DFT results

With optPBE-vdW, we obtain for C$_{10}$HgMn$_2$O$_{10}$ (P-1) (at 3 GPa) a mean electron mass of 2.49 m_e.
Calculations on Zr6AgZn (Pm-3) with DFT-PBEsol yield a volume of 20 Å³/atom.
Calculations on γ-selenium dioxide (-2% equibiaxial strain in (001)) with r2SCAN+D3(BJ) yield a lattice constant a of 4.982 Å, a lattice constant b of 4.400 Å, a lattice constant c of 15.05 Å, a density of 4.469 g/cm³, a mean distance to the nearest neighbour of 1.691 Å and a shortest distance from O to its first shell of neighbours of 1.635 Å. Experimentally, unstrained SeO2 (selenolite, tetragonal, P42/mbc) has a density of 4.161 g/cm³ (299 K, X-ray diffraction).
Calculations on potassium hexafluorobromate (KBrF$_6$) (R-3m) with DFT-PBEsol (remark: doubtful) yield a mean electron mass of 3.12 m_e.